Computed values

Formula	System	Theory	Remark	⁷¹Ga QCC (C_Q) [MHz]
amorphous InGaZnO4	Ga atom (bonded to 4 O; 3.49 Å from the defect) at an O vacancy holding one H (charge +1; as H on metal; the missing O was bonded to 1 Ga and 3 Zn; nearest metals Zn at 1.8 Å, Zn at 1.9 Å, Zn at 2.6 Å, Ga at 3.0 Å and In at 3.4 Å)	LAK on r2SCAN geometries	such values missed their lab check; a learned potential made the glass	-11.1